Within a mean-field microkinetic model on rev-vdW-DF2 (worse than guessing on published processes), thermal ALD of Ni2Si on Ni-terminated δ-Ni2Si(100) (axes b < a < c) from Ni(CH2CHCH2)2, then Si2Cl6, then H2 (doses: 10 Pa for 2 s then 100 Pa for 10 s then 100 Pa for 10 s, with 5 s purges) (remark: this model missed its lab check; growth from the precursor alone may be false; the precursor already loosens a ligand as it lands; the model has no sink for the precursor's carbon, so any that stays limits growth; unlimited, CVD-like growth from an endless supply of gas, off the film's composition, with solid C favoured; the precursor alone deposits more if its residues can form a compound) is found to have a net Ni growth per cycle (200 °C) of 5.6 atoms/nm² and a net Si growth per cycle (200 °C) of 0.72 atoms/nm².
Within r²SCAN, HfO2 (polar orthorhombic, No. 29) doped with Ca and Ta on 6.25% and 12.5% of the cation sites respectively (stress-free, one quasi-random Hf26Ta4Ca2O64 cell, single domain, axis 1 the long one and 3 along the polarization as counted from fluorite) (remark: not checked against measurements; the atoms moved further after the cell was relaxed, which leaves some stress) is found to have an elastic constant C44 of 89 GPa, an elastic constant C55 of 82 GPa and an elastic constant C66 of 127 GPa.
Vacancy-mediated nickel diffusion in ruthenium monosilicide in Pm-3m (on Ru's site, paired with a vacancy of Ru, rich limits set by the pure elements or spontaneous vacancies, ignoring other compounds) was studied in PBEsol on r²SCAN geometries (remark: the same calculation in r2SCAN missed its lab check; an upper bound; diffusion in real samples may be far faster), where its activation energy of diffusion with equilibrium vacancies (Ru-rich) equals 4.89 eV and its activation energy of diffusion with equilibrium vacancies (Si-rich) equals 3.97 eV.
O_i point defect near the interface of a-HfO2 on a-InGaZnO4 (0.7 Å into the amorphous InGaZnO4 from interface 1, bonded to 1 In + 1 O at charge +1, bonded to 1 Ga + 1 In + 1 Zn at charge -2) was studied in HSE (remark: one site in one model; a metastable level; the glass itself may hold the carrier; includes a wider rearrangement of the stack; the defect moves or rebonds away from this site; not converged with the cell's size; its depth differs with its charge; this method missed its lab check), where its transition level above valence band of amorphous InGaZnO4 (-1/-2) equals 1.92 eV, its transition level below conduction band of amorphous InGaZnO4 (-1/-2) equals 0.70 eV, its transition level above valence band of amorphous HfO2 (-1/-2) equals 1.66 eV and its transition level below conduction band of amorphous HfO2 (-1/-2) equals 3.89 eV.
Within r²SCAN + one-dimensional multiphonon theory with HSE06 coupling, a Fe_{Ti} center in rutile (titanium(IV) oxide) (net spin 3 μB at charge +1 and 4 μB at charge 0) (remark: one charge is never the lowest (negative U); the spin is unsure; depends on the cell's size; other routes probably dominate; such values missed their lab check badly, and real capture can be far faster) is found to have a direct multiphonon capture cross-section at 300 K (electron capture at charge +1) of 1.6e-18 cm².
Within HSE, interstitial H near the Al2O3/As-terminated GaAs(001) interface (3.5 Å into the amorphous Al2O3 from interface 2, the lower As-terminated (001) face of GaAs against Al2O3, bonded to 1 O at charge +1, bonded to 1 Al at charge -1) (remark: one site in one model; shallow levels aren't counted) is found to have a stable charge across the gap of GaAs of -1 e.
aqueous-phase scission of the indium–arsenic bond in InCl2(H2O)-AsH2 (a molecular model for InAs) by HF (3 further explicit waters, etchant at 1 mol/L, an alternative to the lowest path found, a path on which the metal first binds the new group) was studied in PBE0-D3(BJ)/SMD//B3LYP-D4 (remark: this method missed its lab check; the vibrations don't confirm a saddle; the metal has fewer neighbors than in many solids, so may react far more easily than its film; the metal may hold too few waters; ωB97M-V's barriers on metals are below measured ones), where its Gibbs energy barrier at 25 °C (largest rise from the reactants or any minimum reached first) equals 69.9 kJ/mol.
Within r²SCAN+rVV10, a surface O atom (bonded to O and 2 In; 1.2 Å below the adsorbate-free surface's top heavy atom) beside reacted F2 (split into 2 × F (on In)) on adsorbate-free In2O3(111) in the bixbyite structure (coverage 0.56 per nm²) (remark: other products may be lower) is found to have a bond length O-O of 1.51 Å, a shortest bond length O-In of 2.19 Å and a longest bond length O-In of 2.20 Å.
Within r²SCAN+rVV10//rev-vdW-DF2, Hf(cyclo[CCHCHCHCH])(N(CH3)2)3 adsorbed on Hf/N-terminated HfN(100) (remark: the same calculation in rev-vdW-DF2 missed its lab check; an adsorbate's ring lies on the surface, and has nearly left its metal) is found to have a formation energy (against Hf(s), CH4(g), NH3(g) and H2(g)) of 6.47 eV.
polar orthorhombic (Pca21) HfO2 with uncompensated vacancies on 3.12% of the O sites (clamped to the polar phase's (001) plane at -2% biaxial strain, in its own lowest orientation, Hf32O62 cell) was studied in LDA (remark: not checked against measurements), where its energy relative to the polar Pca21 film equals -19.9 meV per formula unit.
A Ga atom (bonded to 4 O; 3.34 Å from the defect) at interstitial H (charge +1; as a hydroxyl; nearest metals Ga at 2.5 Å, Ga at 2.6 Å, Ga at 2.6 Å, Zn at 2.7 Å and In at 2.8 Å) in amorphous In-Ga-Zn oxide (In:Ga:Zn = 2:3:1) was studied in LAK on r²SCAN geometries (remark: such values missed their lab check; a learned potential made the glass; the sign means little, as η is near 1), where its quadrupole coupling C_Q of ⁷¹Ga equals -14.3 MHz.
A Ge_{Zr} center in monoclinic zirconium(IV) oxide (neutral) was studied in r²SCAN, where its distance from Ge to O (the 4th nearest O) equals 1.95 Å, its stretching force constant between Ge and O (the 4th nearest O) equals 3.1 eV/Å², its distance from Ge to O (the 5th nearest O) equals 1.98 Å, its stretching force constant between Ge and O (the 5th nearest O) equals 2.3 eV/Å², its distance from Ge to O (the 6th nearest O) equals 2.12 Å and its stretching force constant between Ge and O (the 6th nearest O) equals -3.1 eV/Å².
Within GGA-PBEsol, perovskite KTaO3 ((110) film at -2% biaxial strain, space group Amm2, pseudocubic axes a ≤ b, single domain at 0 K and fixed strain) (remark: the same calculation in r2SCAN+rVV10 missed its lab check; a very soft mode makes the permittivity uncertain normal to the film; functionals disagree on whether it's polar; the cell is polar, so this may be a frozen ferroelectric's response; the soft mode is very sensitive to the pseudopotentials) is found to have a mean static permittivity of 620, a static permittivity normal to the film of 1460, a static permittivity along a of 900, a static permittivity along b of 900 and a static permittivity along c of 51.9.
Within r²SCAN+rVV10, the reaction 1/2 N2(g) → N(surface) on initially bare Rh(111), after adsorbing 4.0 N per nm² (0.75 nm² cell) (remark: this method missed its lab check; its electronic state is in doubt; r2SCAN+rVV10's magnetism here may be an artefact) is found to have a mean reaction energy (from zero up to this coverage) of -0.49 eV and a mean reaction energy (from 1.3 per nm² up to this coverage) of -0.44 eV.
Within r²SCAN, one He atom captured by the C monovacancy in tungsten monocarbide in P-6m2 (He next to 4 W and 1 C) is found to have a Bader charge of He of -0.12 e and a Bader volume of He of 3.6 Å³.
an unsupported (110) slab of rutile SnO2 (space group P42/mnm) containing 4 cation layers (2×1 cell, with 2 × (O added as a peroxide) on each face per 43 Å² cell) was studied in r²SCAN+rVV10 (remark: not checked against measurements), where its change from the bulk in the spacing between cation layers 1 and 2 (counted from the surface, mean of both faces) equals -0.7 % and its change from the bulk in the spacing between cation layers 2 and 3 (counted from the surface, mean of both faces) equals 0.0 %.
Within HSE06-D3(BJ)//r²SCAN+rVV10, the etch step (*Si)2SiBr2 + HCl(g) → (*Si)SiBr2Cl + *SiH (HCl breaking the Si-Si back bond; once the site has reacted with 1 Br2) on bromine-passivated Si(100)-2×1 surface with one bromine atom on each dimer atom (1.18 nm² cell) (remark: includes the strain of a crowded layer; its k-points omit Γ, so the gap may be too wide; one ligand starts as a bridge to another atom) is found to have a calculated gap of the thin slab with its surface states (before the step) of 1.85 eV, a highest occupied level of the slab (before the step, relative to vacuum) of -6.13 eV, a lowest unoccupied level of the slab (before the step, relative to vacuum) of -4.28 eV, a calculated gap of the thin slab with its surface states (at the transition state) of 1.74 eV and a calculated gap of the thin slab with its surface states (with the products adsorbed) of 2.05 eV.
interstitial Na in amorphous Hf41Si11N48 (relaxed from the largest voids, mean over sites) was studied in r²SCAN (remark: a learned potential made the glass), where its Bader charge of Na (at rest) equals 0.81 e, its Bader volume of Na (at rest) equals 7.7 Å³, its magnetic moment of Na (at rest) equals 0 μB and its distance from Na to its nearest atom (at rest) equals 2.32 Å.
Within TASK, interstitial oxygen close to the interface of m-HfO2(001) with amorphous SiO2 (2.1 Å into the monoclinic HfO2 from interface 1, bonded to 1 O at charge +2, bonded to 1 Hf + 2 Si at charge -2) (remark: one site in one model; includes a wider rearrangement of the stack; the defect moves or rebonds away from this site; not converged with the cell's size; its depth differs with its charge; the same calculation in HSE06 missed its lab check) is found to have an effective correlation energy U (charge +1) of -2.61 eV and an effective correlation energy U (charge 0) of 2.25 eV.
Zr_Mo with adjacent adsorbed H in monolayer 2H-MoTe2 without substrate was studied in r²SCAN+rVV10 (remark: the same atoms are lower as another defect; a lower bound, as the guest's own compounds aren't counted; not checked against measurements), where its formation energy when neutral (Mo-rich, with Zr from hcp Zr and H from H2 gas) equals -0.67 eV and its formation energy when neutral (Te-rich, with Zr from hcp Zr and H from H2 gas) equals -1.33 eV.
Within PBEsol on HSE06 geometries, a Cu_{La} center in hexagonal lanthanum sesquioxide in P-3m1 (charge +1, spin 1/2, about C1 symmetry, nucleus: La with 7 O at 2.29 to 2.70 Å, 2.68 Å from the atom with the most spin) (remark: a lower, rearranged state exists) is found to have a net spin on the atom (in its Voronoi cell) of 0.010 electrons.
Within r²SCAN with semicore states, an O atom (bonded to 2 In and 1 Ga at 1.83 to 2.26 Å) in amorphous In-Ga-O with In:Ga = 1:2 (defect-free, quenched sample 5) (remark: such values missed their lab check; a learned potential made the glass) is found to have a quadrupole coupling C_Q of ¹⁷O of 5.38 MHz.
Within r²SCAN+rVV10, the reaction O-Ga(NMe2)2* + NH3 → O-Ga(NH2)(NMe2)* + HNMe2 (co-reactant's ligand exchange; following O-H* + Ga(NMe2)3 → O-Ga(NMe2)2* + HNMe2; the grafted Ga is bonded to one O and one OH of the surface) on α-cristobalite SiO2(101) with 4.9 single silanols per nm² (1.63 nm² cell) (remark: the saddle covers only a later part of the step; so low a frequency is only rough) is found to have a lower bound on the transition state's imaginary frequency of 100 cm-1.
Within r²SCAN+rVV10//rev-vdW-DF2, Cl loss from TiCl4* to form TiCl3* and Cl* on the Si-terminated (111) facet of C54-type TiSi2 already bearing 17.6 H adatoms per nm² (1.36 nm² cell) (remark: the same calculation in rev-vdW-DF2 missed its lab check on clean surfaces' barriers; the layer has a lower arrangement that the search missed; the barrier may be too high, as the path starts above the reactants' lowest state; the surface itself rearranges; the search may have missed a lower arrangement of the layer; may include a further rebuilding of the surface) is found to have an energy of the transition state relative to the gas-phase reactant of 0.29 eV.
The reaction Al-O + CH3OH → Al-OCH3 + H-O of one molecule with one Al-O bond in LaAlO3 in the amorphous state (at one 1.78 Å bond picked for a low transition state and for a low product, with the attacked Al bonded to 4 O, and the leaving O to 3 Al and 1 La at angles of 91°, 92° and 175° to the bond) was studied in PBE0-D3(BJ) on r²SCAN+rVV10 geometries (remark: not checked against measurements; a learned potential made the glass; the search is unsure in glasses with a metal), where its energy of the molecule beside the bond before it reacts (relative to the free gas and the empty glass) equals 0.02 eV.
Within r²SCAN + T-matrix, a Rh_{Ga} center in gallium mononitride (charge +2) (remark: not checked against measurements; the defect's scattering is probably a little low; a charged defect's resonance can depend on the cell's size) is found to have a lowest resonant phonon-scattering frequency (sharp or broad, from the scattering phase shifts) of 3.4 THz.
Within HSE, the H_{i}-V_{Al} complex in theta-aluminum(III) oxide (charge 0, spin 1, on the Al site with 4 O at a mean 1.77 Å, about C1 symmetry, nucleus: O with 3 Al at 1.80 to 1.94 Å, 3.05 Å from the atom with the most spin) is found to have an isotropic ¹⁷O hyperfine coupling a of -25.3 MHz, an axial ¹⁷O hyperfine coupling b (A∥ = a + 2b) of -41.4 MHz, a quadrupole coupling eQVzz/h of ¹⁷O of -7.12 MHz, a field-gradient asymmetry η of 0.40, a net spin on the atom (in its Voronoi cell) of 0.506 electrons and a net s spin on the atom (in its PAW sphere) of 0.010 electrons.
a single Rh adatom on monolayer 1T-ZrS2 was studied in transition-state theory on HSE06//r²SCAN+rVV10 with r²SCAN+rVV10's prefactor (remark: the same calculation in r2SCAN+rVV10 missed its lab check on barriers), where its rate per path of hopping in the easiest direction (25 °C) equals 0.0019 s⁻¹, its rate per path of hopping in the easiest direction (100 °C) equals 2.3 s⁻¹, its rate per path of hopping in the easiest direction (250 °C) equals 7600 s⁻¹ and its rate per path of hopping in the easiest direction (400 °C) equals 670000 s⁻¹.
An O atom (bonded to 2 Ga and 2 Zn; 2.59 Å from the defect) at interstitial H (charge -1; as a hydroxyl; nearest metals Ga at 2.4 Å, Ga at 2.6 Å, Ga at 2.6 Å, Zn at 2.7 Å and Zn at 2.8 Å) in amorphous InGaZnO_x (In/Ga/Zn molar ratio 1/1/4) was studied in r²SCAN (remark: not checked against measurements; a learned potential made the glass; it may ionize in a larger cell; metals trap two of the electrons, and in HSE06 such forms are almost never as stable as charge +1; includes a lasting rearrangement of the glass; without the cell's charged background, about 0.2 eV higher per unit of positive charge; with the core hole its sign may differ), where its initial-state O 1s binding-energy shift (relative to its element's mean in the defect-free film) equals 0.45 eV and its initial-state O 1s binding-energy shift (relative to the same atom without the defect) equals 0.52 eV.
Within GGA-PBEsol, a Ni_{i} center in zinc monoxide (charge +2, 2 unpaired electrons) is found to have an on-site force constant of Ni (softest direction) of 8.8 eV/Å², an on-site force constant of Ni (intermediate direction) of 12.9 eV/Å² and an on-site force constant of Ni (stiffest direction) of 12.9 eV/Å².
Within r²SCAN+rVV10 on rev-vdW-DF2 geometries, an ordered monolayer of the carboxylic acid C5H10O2 (R-COOH → RCOO* + H*, R = butyl, H* on a surface anion) on bare β-Ga2O3(010) (4.37 molecules per nm², 3 per cell) (remark: not checked against measurements; the uncoated surface has a lower, rebuilt form) is found to have a reaction energy per molecule (from the uncoated surface and the gas, negative if favourable) of -2.92 eV.
Within PBEsol on HSE06 geometries, a Re_{Mg} center in magnesium monoxide (charge +2, spin 3/2, about Oh symmetry) is found to have a net spin on all the Mg atoms of 0.06 electrons, a net spin on all the O atoms of 0.85 electrons and a net spin on all the Re atoms of 2.09 electrons.